At the SevenNet-l3i5 (machine-learned potential) level, hexagonal barium tantalum arsenide (BaTaAs<sub>2</sub>) (P6<sub>3</sub>/mmc) shows an atomic volume of 25.5 Å³/atom.